Computed values

compound	space group	system	functional	remark	result
orthorhombic GePdPtSi	Pmc2_1, orthorhombic	-	LDA	-	density of states within about 0.4 eV of the Fermi level 0.268 states/eV per atom; energy of mixing from PdPtGe2 and PdPtSi2 in the Pmc21 structure 4.639 meV/atom
orthorhombic niobium molybdenum sulfide (NbMo3S8)	Pmm2, orthorhombic	indium atom occupying a molybdenum lattice site (In_Mo) (site 1 of 3), 1 in 6	LDA	doubtful	density of states within about 0.4 eV of the Fermi level 0.501 states/eV per atom